Compound  Space group  System  Method  Result  observed
Te  No. 221  -  PBE  cell parameter a 3.201 Å; D_calc 6.460 g/cm3; average nearest-neighbor distance 3.201 Å; average distance d_avg from Te to the 6 nearest atoms 3.201 Å  Te (hexagonal chains, P3121): density = 6.25 g/cm³ (298 K)
BaS2  No. 63  (001) slab, 15.0 Å thick film  PET-OMat-S (machine-learned potential)  surface energy per unit area 0.29 J/m2  -
SrPt2  Fd-3m  Zr substituting for Sr, 1 in 8  PBE  N(E) within ~0.4 eV of EF 0.614 states/eV per atom  -
BaSrHf2O6  No. 65  -  PBE  calculated Eg 3.62 eV  -